Computed values

Sn2NiOsNb2 (space group I-42d, #122) / r²SCAN+rVV10 / volume: 18.8 Å³/atom
AgIrZn2 (space group I-4m2) / r²SCAN-L / volume: 14.9 Å³/atom